1. Au3Cu13 in Amm2, neutral vacant Au site (VAu) (next to 1 Au and 11 Cu), 32-atom cell: r2SCAN+D3(BJ) DOS within ~0.4 eV of E_F 0.293 states/eV per atom
2. Ti5Te4 in I4/m, Zn replacing Ti (ZnTi) (12-fold site), 1 in 15: GGA-PBEsol DOS within ~0.4 eV of E_F 0.775 states/eV per atom
3. TiRhAl5 in P4/mmm, neutral Al vacancy (12-fold site), 28-atom cell: rVV10 DOS within ~0.4 eV of E_F 0.394 states/eV per atom
4. MnCo2Sn in Fm-3m: LDA DOS within ~0.4 eV of E_F 0.510 states/eV per atom, spin polarization near the Fermi level 32.26 %, maximum local spin moment 3.390 Bohr magnetons [experiment: ordered moment 3.6 μB (L2_1, for Mn)]
5. MnHg3Se4 in P-43m, Fe substituting for Mn, 1 in 4: r²SCAN DOS within ~0.4 eV of E_F 0.110 states/eV per atom, spin polarization near the Fermi level -78.63 %, M_tot per cell 19.03 Bohr magnetons, maximum local spin moment 4.373 Bohr magnetons
6. Ba2CuGa3Ge4 in C222, Si substituting for Ga (4-fold site), 1 in 9: SG4 DOS within ~0.4 eV of E_F 0.330 states/eV per atom
7. SrCa5Sn10 in Amm2: LAK DOS within ~0.4 eV of E_F 0.357 states/eV per atom
8. NiAu3As8 in R-3: GGA-PBEsol DOS within ~0.4 eV of E_F 0.416 states/eV per atom, shear modulus (VRH average) 46.14 GPa, Hill Young's modulus E_H 121.9 GPa, C11 174.3 GPa, C12 80.40 GPa, C13 89.12 GPa
9. Ca2HfPt7P3 in F222, Co replacing Pt (CoPt) (site 2 of 4), 1 in 14: TM DOS within ~0.4 eV of E_F 0.375 states/eV per atom
10. PtMn in P4/mmm, Nb substituting for Mn, 1 in 16: r²SCAN (remark: doubtful: the run may have ended in a false, metastable or unconverged electronic or spin state) DOS within ~0.4 eV of E_F 0.373 states/eV per atom
11. MoSi in P4/nmm: HSE DOS within ~0.4 eV of E_F 0.277 states/eV per atom
12. HfTi3Au4 in Fmm2: r²SCAN DOS within ~0.4 eV of E_F 0.706 states/eV per atom, spin polarization near the Fermi level 21.43 %, shear modulus (VRH average) 51.35 GPa, Hill Young's modulus E_H 137.8 GPa, maximum local spin moment 1.090 Bohr magnetons, TiAu–HfAu mixing energy (Pmma endmembers as reference) -14.17 meV atom⁻¹
13. In5AlN3As3 in Cm, Se replacing As (SeAs) (site 2 of 3), 1 in 9: r²SCAN DOS within ~0.4 eV of E_F 0.087 states/eV per atom
14. La8As5P in I-4: r2SCAN+SOC DOS within ~0.4 eV of E_F 0.840 states/eV per atom
15. Hf2Ti2CN3 in R3m, neutral vacant Ti site (VTi) (next to 3 C and 3 N), 32-atom cell: GGA-PBEsol DOS within ~0.4 eV of E_F 0.288 states/eV per atom
16. SrPd2SnAs in P4/nmm: r2SCAN+rVV10 DOS within ~0.4 eV of E_F 0.447 states/eV per atom